r2SCAN ΔSCF on r2SCAN+rVV10 geometries gives a C atom (bonded to 3 H and N; C-N 1.45 Å) of intact adsorbed HfCp(NMe2)3 on (110) surface of molybdenum with a 2×1 superstructure of oxygen in threefold hollows at half-monolayer coverage (coverage = 0.89/nm2) (remark: not checked against measurements; at best metastable, as a reacted form is lower) an initial-state part of the C 1s shift (relative to C bonded to 3 H and N in gaseous HfCp(NMe2)3, after adding the adsorbate-free surface's work function) of 0.95 eV.

r2SCAN ΔSCF on r2SCAN+rVV10 geometries gives a C atom (bonded to 3 H and C) of intact adsorbed BuSH on clean NiSi(010) surface (indexed in Pnma with b as the shortest axis) (coverage = 0.89/nm2) (remark: not checked against measurements; the thin slab distorts; the surface is metastable, as it has a lower form; at best metastable, as a reacted form is lower) an initial-state part of the C 1s shift (relative to C bonded to 3 H and C in gaseous BuSH, after adding the adsorbate-free surface's work function) of 0.66 eV.

r2SCAN ΔSCF on r2SCAN+rVV10 geometries predicts that a C atom (in C5H14OSbSeSi; bonded to 3 H and C) of the adsorbed product of the step O-Sb(OEt)2* + Se(SiMe3)2 → O-Sb(OEt)(Se(SiMe3))* + SiMe3(OEt) (earlier: Sb(OEt)3 binds at O-H and loses OEt as EtOH) on SiO2(101) (α-cristobalite, single SiOH: 4.9 nm⁻²) (coverage = 0.61/nm2) (remark: not checked against measurements; the product may have lower forms) has an initial-state part of the C 1s shift (relative to C bonded to 3 H and C in gaseous Sb(OEt)3) of 0.52 eV.

r2SCAN ΔSCF on r2SCAN+rVV10 geometries predicts that a C atom (bonded to H and 2 C; one of 2 alike) of intact adsorbed (1,5-cyclooctadiene)(ethylcyclopentadienyl)iridium on Ir(111) (clean surface) (coverage = 0.63/nm2) (remark: not checked against measurements; partly dissociated, with a bond stretched by over 18%) has an initial-state part of the C 1s shift (relative to C bonded to H, 2 C and Ir in gaseous Ir(EtCp)(cod), a mean over 2 such atoms, after adding the adsorbate-free surface's work function) of 0.99 eV.